Simulation summary

compound & theory & remark & thermochemical onset at 0 K [eV] \\
\hline
gas-phase dissociative electron attachment e⁻ + InMe2(O2CH) → InMe(O2CH) + CH3⁻ & B2GP-PLYP-D3(BJ)//ωB97X-D3(BJ) & not checked against measurements & 2.77 \\
the gas-phase dissociative ionization e⁻ + SnCl(NMe2) → Sn(NMe2) + Cl⁺ + 2 e⁻ & ωB97M-V//ωB97X-D3(BJ) & not checked against measurements & 17.12 \\
the gas-phase dissociative ionization e⁻ + BMe2(NHtBu) → BMe(NHtBu)⁺ + CH3 + 2 e⁻ & B2GP-PLYP-D3(BJ)//ωB97X-D3(BJ) & not checked against measurements & 9.71 \\
the gas-phase ion-pair formation e⁻ + SnH2(NMe3) → SnH2⁻ + NMe3⁺ + e⁻ & PBE0-D3(BJ)//ωB97X-D3(BJ) & not checked against measurements & 7.36 \\